orthorhombic Ca₃Mg₉Pd₂ (Immm, #71) by r²SCAN → avg. Bader vol. (Ca) 16.6 Å^3, avg. Bader vol. (Mg) 19.9 Å^3, avg. Bader vol. (Pd) 54.9 Å^3
monoclinic Ca₃Sn₂Si₄O₁₄ (C2/c, #15) by r²SCAN → avg. Bader vol. (Ca) 12.7 Å^3, avg. Bader vol. (Sn) 14.9 Å^3, avg. Bader vol. (Si) 2.8 Å^3, avg. Bader vol. (O) 15.7 Å^3
Sc6Ge2SiS3 (C2/m) by r²SCAN → avg. Bader vol. (Sc) 11.1 Å^3, avg. Bader vol. (Ge) 29.2 Å^3, avg. Bader vol. (Si) 29.1 Å^3, avg. Bader vol. (S) 26.2 Å^3
Ag2GaGeSe4 (I-4) by r2SCAN+rVV10 → avg. Bader vol. (Ag) 23.6 Å^3, avg. Bader vol. (Ga) 15.1 Å^3, avg. Bader vol. (Ge) 19.7 Å^3, avg. Bader vol. (Se) 30.6 Å^3